{"formula": "Sc-Cu-In compound Sc₁₁Cu₄In₉", "sg": "Cmmm", "xc": "DFT (r2SCAN)", "electrons per atom (filled shells, In 5p)": 2.6, "band centre from the Fermi level (filled shells, In 5p) [eV]": -2.63}
{"formula": "Mg8RuIn2", "sg": "Immm", "xc": "DFT (r2SCAN)", "electrons per atom (filled shells, Ru 4d)": 8.3, "band centre from the Fermi level (filled shells, Ru 4d) [eV]": -1.40, "electrons per atom (filled shells, In 5s)": 1.7, "band centre from the Fermi level (filled shells, In 5s) [eV]": -5.71, "electrons per atom (filled shells, In 5p)": 3.7, "band centre from the Fermi level (filled shells, In 5p) [eV]": -2.33}
{"formula": "Nb-Ru-Rh-Pt compound NbRuRhPt", "sg": "Pmmm", "xc": "DFT (r2SCAN)", "electrons per atom (filled shells, Nb 4d)": 4.0, "band centre from the Fermi level (filled shells, Nb 4d) [eV]": -3.33, "electrons per atom (filled shells, Ru 4d)": 7.3, "band centre from the Fermi level (filled shells, Ru 4d) [eV]": -2.62, "electrons per atom (filled shells, Rh 4d)": 8.2, "band centre from the Fermi level (filled shells, Rh 4d) [eV]": -3.12}
{"formula": "Cr-Pd-Zn compound CrPd₁₅Zn₄", "sg": "P4/mmm", "xc": "DFT (r2SCAN)", "electrons per atom (filled shells, Cr 3d)": 4.8, "band centre from the Fermi level (filled shells, Cr 3d) [eV]": -1.85, "electrons per atom (filled shells, Pd 4d)": 9.4, "band centre from the Fermi level (filled shells, Pd 4d) [eV]": -2.66, "electrons per atom (filled shells, Zn 3d)": 10, "band centre from the Fermi level (filled shells, Zn 3d) [eV]": -7.00}
{"formula": "Cs4La3AcTe8", "sg": "R-3m", "xc": "r2SCAN+rVV10", "electrons per atom (filled shells, Cs 5p)": 6.0, "band centre from the valence band top (filled shells, Cs 5p) [eV]": -8.18, "electrons per atom (filled shells, La 5d)": 1.8, "electrons per atom (filled shells, La 4f)": 0.2, "band centre from the valence band top (filled shells, La 4f) [eV]": -0.61, "electrons per atom (filled shells, Ac 6d)": 1.9}
{"formula": "Ba₄Ru₂WO₁₂ (barium ruthenium tungsten oxide)", "sg": "R3m", "xc": "DFT (r2SCAN)", "electrons per atom (filled shells, Ba 5p)": 5.9, "band centre from the valence band top (filled shells, Ba 5p) [eV]": -11.30, "electrons per atom (filled shells, Ru 4d)": 5.6, "band centre from the valence band top (filled shells, Ru 4d) [eV]": -4.43, "electrons per atom (filled shells, W 5d)": 3.1, "band centre from the valence band top (filled shells, W 5d) [eV]": -5.16}
{"formula": "Y-Co-Al compound Y₂Co₂Al", "sg": "Cmmm", "xc": "DFT (r2SCAN)", "electrons per atom (filled shells, Y 4d)": 2.2, "band centre from the Fermi level (filled shells, Y 4d) [eV]": -2.01, "electrons per atom (filled shells, Co 3d)": 7.8, "band centre from the Fermi level (filled shells, Co 3d) [eV]": -2.18, "electrons per atom (filled shells, Al 3p)": 2.4, "band centre from the Fermi level (filled shells, Al 3p) [eV]": -1.84}
{"formula": "Eu₄OBr₆", "sg": "P6₃mc", "xc": "r2SCAN+rVV10", "electrons per atom (filled shells, Br 4p)": 5.3, "band centre from the valence band top (filled shells, Br 4p) [eV]": -5.20}
{"formula": "K₂NaMnF₆ (potassium sodium manganese fluoride)", "sg": "I4/mmm", "xc": "r2SCAN+U", "electrons per atom (filled shells, K 3p)": 6.0, "band centre from the valence band top (filled shells, K 3p) [eV]": -12.02, "electrons per atom (filled shells, Mn 3d)": 4.8, "band centre from the valence band top (filled shells, Mn 3d) [eV]": -3.92, "electrons per atom (filled shells, F 2p)": 5.7, "band centre from the valence band top (filled shells, F 2p) [eV]": -3.72}
{"formula": "ZrPdGa2", "sg": "Cmcm", "xc": "DFT (r2SCAN)", "electrons per atom (filled shells, Zr 4d)": 3.0, "band centre from the Fermi level (filled shells, Zr 4d) [eV]": -2.43, "electrons per atom (filled shells, Pd 4d)": 9.2, "band centre from the Fermi level (filled shells, Pd 4d) [eV]": -4.16, "electrons per atom (filled shells, Ga 4s)": 1.0, "band centre from the Fermi level (filled shells, Ga 4s) [eV]": -7.46}
{"formula": "Au-Bi compound AuBi", "sg": "Fm3̄m", "xc": "r2SCAN+rVV10", "electrons per atom (filled shells, Au 5d)": 9.6, "band centre from the Fermi level (filled shells, Au 5d) [eV]": -4.71, "electrons per atom (filled shells, Bi 6s)": 1.9, "band centre from the Fermi level (filled shells, Bi 6s) [eV]": -11.06, "electrons per atom (filled shells, Bi 6p)": 3.3, "band centre from the Fermi level (filled shells, Bi 6p) [eV]": -3.32}
{"formula": "ordered TiPtGa₀.₅Al₀.₅", "sg": "P6̄m2", "xc": "DFT (r2SCAN)", "electrons per atom (filled shells, Ga 4p)": 2.5, "band centre from the Fermi level (filled shells, Ga 4p) [eV]": -3.80, "electrons per atom (filled shells, Al 3p)": 2.5, "band centre from the Fermi level (filled shells, Al 3p) [eV]": -3.54}
{"formula": "RbTl₂MgF₅ (rubidium thallium magnesium fluoride)", "sg": "Immm", "xc": "DFT (r2SCAN)", "electrons per atom (filled shells, F 2p)": 5.7, "band centre from the valence band top (filled shells, F 2p) [eV]": -2.21}
{"formula": "C8H20N22O6", "sg": "P-1", "xc": "r2SCAN+rVV10", "electrons per atom (filled shells, C 2p)": 2.3, "band centre from the valence band top (filled shells, C 2p) [eV]": -6.18, "electrons per atom (filled shells, H 1s)": 0.5, "band centre from the valence band top (filled shells, H 1s) [eV]": -6.98, "electrons per atom (filled shells, O 2p)": 4.7, "band centre from the valence band top (filled shells, O 2p) [eV]": -3.73}
{"formula": "Zn-Al compound Zn₂Al", "sg": "P3̄m1", "xc": "DFT (r2SCAN)", "electrons per atom (filled shells, Zn 3d)": 10, "band centre from the Fermi level (filled shells, Zn 3d) [eV]": -7.95, "electrons per atom (filled shells, Al 3p)": 2.7, "band centre from the Fermi level (filled shells, Al 3p) [eV]": -4.65}
{"formula": "C₁₀H₆Cl₆CoN₂", "sg": "P4̄b2", "xc": "r2SCAN+rVV10", "electrons per atom (filled shells, Co 3d)": 7.3, "band centre from the valence band top (filled shells, Co 3d) [eV]": -1.96, "electrons per atom (filled shells, C 2p)": 2.7, "band centre from the valence band top (filled shells, C 2p) [eV]": -6.06, "electrons per atom (filled shells, N 2p)": 3.5, "band centre from the valence band top (filled shells, N 2p) [eV]": -5.26}
{"formula": "C₁₂H₁₀Cl₂N₂", "sg": "P2₁/c", "xc": "r2SCAN+rVV10", "electrons per atom (filled shells, C 2p)": 2.8, "band centre from the valence band top (filled shells, C 2p) [eV]": -4.72, "electrons per atom (filled shells, H 1s)": 0.7, "band centre from the valence band top (filled shells, H 1s) [eV]": -5.55, "electrons per atom (filled shells, N 2p)": 3.6, "band centre from the valence band top (filled shells, N 2p) [eV]": -3.12}
{"formula": "YAuSnTe₃ (yttrium gold tin telluride)", "sg": "P2₁/m", "xc": "r2SCAN+rVV10", "electrons per atom (filled shells, Y 4d)": 2.0, "electrons per atom (filled shells, Au 5d)": 9.7, "band centre from the valence band top (filled shells, Au 5d) [eV]": -4.26, "electrons per atom (filled shells, Sn 5s)": 1.9, "band centre from the valence band top (filled shells, Sn 5s) [eV]": -6.16, "electrons per atom (filled shells, Sn 5p)": 1.8}
{"formula": "AuGaS₂ (gold gallium sulfide)", "sg": "Cc", "xc": "DFT (r2SCAN)", "electrons per atom (filled shells, Au 5d)": 9.6, "band centre from the valence band top (filled shells, Au 5d) [eV]": -3.43, "electrons per atom (filled shells, Ga 4s)": 1.0, "band centre from the valence band top (filled shells, Ga 4s) [eV]": -8.27, "electrons per atom (filled shells, Ga 4p)": 1.7, "electrons per atom (filled shells, S 3p)": 4.6}
{"formula": "BaRhBiAs (barium rhodium bismuth arsenide)", "sg": "P4/nmm", "xc": "r2SCAN+rVV10", "electrons per atom (filled shells, Ba 5p)": 6.0, "band centre from the Fermi level (filled shells, Ba 5p) [eV]": -13.85, "electrons per atom (filled shells, Rh 4d)": 8.4, "band centre from the Fermi level (filled shells, Rh 4d) [eV]": -3.03, "electrons per atom (filled shells, Bi 6s)": 1.8, "band centre from the Fermi level (filled shells, Bi 6s) [eV]": -10.71}
{"formula": "Na₃Cr(AsO₄)(CO₃)", "sg": "P2₁/m", "xc": "r2SCAN+U", "electrons per atom (filled shells, As 4p)": 1.2, "band centre from the valence band top (filled shells, As 4p) [eV]": -7.25, "electrons per atom (filled shells, O 2p)": 5.0, "band centre from the valence band top (filled shells, O 2p) [eV]": -5.16}
{"formula": "Ti-Pt-Sn compound Ti₂Pt₉Sn", "sg": "P4/mmm", "xc": "DFT (r2SCAN)", "electrons per atom (filled shells, Ti 3d)": 2.7, "band centre from the Fermi level (filled shells, Ti 3d) [eV]": -3.45, "electrons per atom (filled shells, Pt 5d)": 9.0, "band centre from the Fermi level (filled shells, Pt 5d) [eV]": -3.93, "electrons per atom (filled shells, Sn 5s)": 1.4, "band centre from the Fermi level (filled shells, Sn 5s) [eV]": -8.55}
{"formula": "rock salt YSe", "sg": "Fm3̄m", "xc": "DFT (r2SCAN)", "electrons per atom (filled shells, Y 4d)": 2.2, "electrons per atom (filled shells, Se 4p)": 4.6, "band centre from the Fermi level (filled shells, Se 4p) [eV]": -5.33}
{"formula": "Sc-Ir-Ga compound ScIrGa", "sg": "Pnma", "xc": "DFT (r2SCAN)", "electrons per atom (filled shells, Ga 4p)": 2.3, "band centre from the Fermi level (filled shells, Ga 4p) [eV]": -3.40}
{"formula": "BaPd₂SnAs (barium palladium tin arsenide)", "sg": "P4/nmm", "xc": "DFT (r2SCAN)", "electrons per atom (filled shells, Ba 5p)": 6.0, "band centre from the Fermi level (filled shells, Ba 5p) [eV]": -13.26, "electrons per atom (filled shells, Pd 4d)": 9.4, "band centre from the Fermi level (filled shells, Pd 4d) [eV]": -3.11, "electrons per atom (filled shells, Sn 5s)": 1.5, "band centre from the Fermi level (filled shells, Sn 5s) [eV]": -7.35}
{"formula": "RbAgHgBr₅ (rubidium silver mercury bromide)", "sg": "C2/c", "xc": "r2SCAN+rVV10", "electrons per atom (filled shells, Rb 4p)": 6.0, "band centre from the Fermi level (filled shells, Rb 4p) [eV]": -9.55, "electrons per atom (filled shells, Ag 4d)": 9.6, "band centre from the Fermi level (filled shells, Ag 4d) [eV]": -3.42, "electrons per atom (filled shells, Hg 5d)": 10, "band centre from the Fermi level (filled shells, Hg 5d) [eV]": -6.11}
{"formula": "YSc₂Ni₄Si₄ (yttrium scandium nickel silicide)", "sg": "Immm", "xc": "DFT (r2SCAN)", "electrons per atom (filled shells, Si 3p)": 3.2, "band centre from the Fermi level (filled shells, Si 3p) [eV]": -3.31}
{"formula": "Ta-Mn-Al compound TaMnAl", "sg": "R3̄m", "xc": "DFT (r2SCAN)", "electrons per atom (filled shells, Ta 5d)": 4.1, "band centre from the Fermi level (filled shells, Ta 5d) [eV]": -2.15, "electrons per atom (filled shells, Mn 3d)": 5.7, "band centre from the Fermi level (filled shells, Mn 3d) [eV]": -2.70, "electrons per atom (filled shells, Al 3p)": 2.4, "band centre from the Fermi level (filled shells, Al 3p) [eV]": -4.01}
{"formula": "C₇H₄AgNO₂S₂", "sg": "P2₁/c", "xc": "r2SCAN+rVV10", "electrons per atom (filled shells, Ag 4d)": 9.8, "band centre from the valence band top (filled shells, Ag 4d) [eV]": -2.80, "electrons per atom (filled shells, C 2p)": 2.7, "band centre from the valence band top (filled shells, C 2p) [eV]": -5.50, "electrons per atom (filled shells, O 2p)": 4.7, "band centre from the valence band top (filled shells, O 2p) [eV]": -4.30}
{"formula": "C₁₄H₁₅N₅O₆", "sg": "Pc", "xc": "r2SCAN+rVV10", "electrons per atom (filled shells, C 2p)": 2.6, "band centre from the valence band top (filled shells, C 2p) [eV]": -5.22, "electrons per atom (filled shells, H 1s)": 0.6, "band centre from the valence band top (filled shells, H 1s) [eV]": -5.97, "electrons per atom (filled shells, O 2p)": 4.6, "band centre from the valence band top (filled shells, O 2p) [eV]": -3.94}
{"formula": "La-Zn-Ga compound LaZn₄Ga₂", "sg": "Cmmm", "xc": "DFT (r2SCAN)", "electrons per atom (filled shells, La 5d)": 2.5, "band centre from the Fermi level (filled shells, La 5d) [eV]": -2.44, "electrons per atom (filled shells, La 4f)": 0.2, "band centre from the Fermi level (filled shells, La 4f) [eV]": -1.54, "electrons per atom (filled shells, Zn 3d)": 10, "band centre from the Fermi level (filled shells, Zn 3d) [eV]": -7.81}
{"formula": "Sc-Rh-Ga compound Sc₁₁Rh₄Ga₉", "sg": "Cmmm", "xc": "DFT (r2SCAN)", "electrons per atom (filled shells, Ga 4p)": 2.4, "band centre from the Fermi level (filled shells, Ga 4p) [eV]": -2.46}